model SiOCH: methylated a-SiO2, 2.8 Si-CH3 nm⁻², 1.4 OH nm⁻², tetrakis(dimethylamido)hafnium adsorbed on a full inhibitor layer of acetic acid (bound by AcOH + OH* → C2H3O2* + H2O; 0.7 per nm²), 1.45 nm² cell / transition-state theory on HSE06-D3(BJ)//r²SCAN+rVV10 (remark: not checked against measurements; one patch of a glass that a learned potential made; the slab may have a lower form; with estimated vibrations) / Arrhenius activation energy of molecular desorption (250 °C): 0.82 eV / log10 of the rate constant of molecular desorption in s⁻¹ (150 °C): 9.3 / log10 of the rate constant of molecular desorption in s⁻¹ (250 °C): 11.2 / log10 of the rate constant of molecular desorption in s⁻¹ (350 °C): 12.5